Relaxed structures from a DFT study of the reaction SiH3(g) + Cl* → SiH3Cl(g) (abstraction by a radical) at a surface Ge atom on Cl-covered Ge(001)-2×1

They can include metastable forms and reference structures, such as a clean host or a free molecule. Learned potentials proposed many of the starting structures, and made any amorphous part.

A slab (Cl16Ge112H32), relaxed in r2SCAN+rVV10 with the first 64 atoms held:
160
Lattice="16.001 0 0 0 16.001 0 0 0 30" pbc="T T F"
H 2 0.829 6
H 6 0.829 6
H 10.001 0.829 6
H 14.001 0.829 6
H 2 3.171 6
H 6 3.171 6
H 10.001 3.171 6
H 14.001 3.171 6
H 2 4.829 6
H 6 4.829 6
H 10.001 4.829 6
H 14.001 4.829 6
H 2 7.171 6
H 6 7.171 6
H 10.001 7.171 6
H 14.001 7.171 6
H 2 8.83 6
H 6 8.83 6
H 10.001 8.83 6
H 14.001 8.83 6
H 2 11.172 6
H 6 11.172 6
H 10.001 11.172 6
H 14.001 11.172 6
H 2 12.83 6
H 6 12.83 6
H 10.001 12.83 6
H 14.001 12.83 6
H 2 15.172 6
H 6 15.172 6
H 10.001 15.172 6
H 14.001 15.172 6
Ge 2 2 7
Ge 6 2 7
Ge 10.001 2 7
Ge 14.001 2 7
Ge 2 6 7
Ge 6 6 7
Ge 10.001 6 7
Ge 14.001 6 7
Ge 2 10.001 7
Ge 6 10.001 7
Ge 10.001 10.001 7
Ge 14.001 10.001 7
Ge 2 14.001 7
Ge 6 14.001 7
Ge 10.001 14.001 7
Ge 14.001 14.001 7
Ge 0 2 8.414
Ge 4 2 8.414
Ge 8.001 2 8.414
Ge 12.001 2 8.414
Ge 0 6 8.414
Ge 4 6 8.414
Ge 8.001 6 8.414
Ge 12.001 6 8.414
Ge 0 10.001 8.414
Ge 4 10.001 8.414
Ge 8.001 10.001 8.414
Ge 12.001 10.001 8.414
Ge 0 14.001 8.414
Ge 4 14.001 8.414
Ge 8.001 14.001 8.414
Ge 12.001 14.001 8.414
Ge 4.028 0 9.823
Ge 7.973 0 9.823
Ge 12.028 0 9.823
Ge 15.974 0 9.823
Ge 4.027 4 9.823
Ge 7.973 4.001 9.823
Ge 12.028 4 9.823
Ge 15.973 4 9.823
Ge 4.027 8 9.823
Ge 7.973 8.001 9.823
Ge 12.028 8 9.823
Ge 15.974 8.001 9.823
Ge 4.027 12.001 9.823
Ge 7.973 12.001 9.823
Ge 12.028 12 9.823
Ge 15.973 12.001 9.823
Ge 2 0 11.16
Ge 10 0 11.16
Ge 2 4 11.16
Ge 10 4 11.16
Ge 2 8.001 11.16
Ge 10.001 8.001 11.16
Ge 2 12.001 11.16
Ge 10 12.001 11.16
Ge 6 0 11.309
Ge 14.001 0 11.309
Ge 6 4 11.309
Ge 14.001 4 11.309
Ge 6 8.001 11.309
Ge 14.001 8 11.309
Ge 6 12.001 11.309
Ge 14.001 12.001 11.309
Ge 2 2 12.536
Ge 10.001 2 12.536
Ge 2 6.001 12.536
Ge 10.001 6 12.536
Ge 2 10.001 12.536
Ge 10.001 10.001 12.536
Ge 2 14.001 12.536
Ge 10 14.001 12.536
Ge 6 2 12.766
Ge 14.001 2 12.766
Ge 6 6 12.766
Ge 14.001 6 12.766
Ge 6 10.001 12.766
Ge 14.001 10 12.766
Ge 6 14.001 12.766
Ge 14.001 14.001 12.766
Ge 0.089 2 14.079
Ge 3.911 2 14.079
Ge 8.09 2.001 14.079
Ge 11.911 2 14.079
Ge 0.089 5.999 14.079
Ge 3.91 6 14.079
Ge 8.09 6.001 14.079
Ge 11.911 6.001 14.08
Ge 0.089 10 14.079
Ge 3.911 10.001 14.08
Ge 8.09 10.001 14.079
Ge 11.911 10.001 14.079
Ge 0.089 14 14.079
Ge 3.911 14.001 14.08
Ge 8.09 14.001 14.079
Ge 11.911 14.001 14.079
Ge 0.739 -0.001 15.334
Ge 3.261 0 15.335
Ge 8.74 0 15.335
Ge 11.261 0 15.335
Ge 0.739 3.999 15.335
Ge 3.261 4 15.335
Ge 8.739 4 15.335
Ge 11.261 4.001 15.335
Ge 0.739 7.999 15.334
Ge 3.26 8.001 15.334
Ge 8.739 8 15.335
Ge 11.261 8.001 15.335
Ge 0.738 12 15.335
Ge 3.26 12.001 15.336
Ge 8.74 12.001 15.334
Ge 11.261 12.001 15.335
Cl 0 0 17.353
Cl 3.999 0 17.355
Cl 8.001 0.001 17.354
Cl 11.999 0 17.355
Cl 0.003 4 17.356
Cl 3.998 4.001 17.355
Cl 8.001 4.001 17.355
Cl 11.999 4.001 17.354
Cl -0.001 8 17.353
Cl 4 8.001 17.353
Cl 8.002 8.001 17.355
Cl 11.998 8.001 17.356
Cl 0.001 12 17.355
Cl 3.996 12.002 17.356
Cl 8 12 17.353
Cl 11.999 12.001 17.354
